First-principles data

According to HSE06 on r2SCAN geometries, an O atom (of a hydroxyl; neighbours Zn at 1.97 Å (which has 5 O), In at 2.14 Å (6 O); H at 0.978 Å; 0.98 Å from the defect) at interstitial H (charge -1; as a hydroxyl; nearest metals Zn at 2.5 Å, In at 2.7 Å, In at 2.9 Å, Zn at 3.0 Å and In at 3.4 Å) in low-density amorphous InGaZnO4 (5.24 g/cm³) (remark: such values missed their lab check; a learned potential made the glass; the structure isn't a minimum in HSE06; it may ionize in a larger cell; metals trap two of the electrons, and in HSE06 such forms are almost never as stable as charge +1; the sign means little, as η is near 1) has a quadrupole coupling C_Q of ¹⁷O of 5.68 MHz and a field-gradient asymmetry η of 0.91.